Task: estimate the r2SCAN result for Sc2PdPtGa4 (Amm2).
Answer: Fermi-level DOS including spin-orbit effects 0.37 per eV per atom

Q: What does r2SCAN give for Mo3Ta (Cmmm, No. 65)?
A: The Fermi-level DOS including spin-orbit effects is 0.47 per eV per atom.

Task: estimate the r2SCAN result for AlIr3Y2Si4 (P-4m2, No. 115).
Answer: Fermi-level DOS including spin-orbit effects 0.46 per eV per atom and atomisation energy per atom including spin-orbit effects 5.94 eV/atom

Task: estimate the r2SCAN result for PdSbO4 (Cmmm, No. 65).
Answer: Fermi-level DOS including spin-orbit effects 0.19 per eV per atom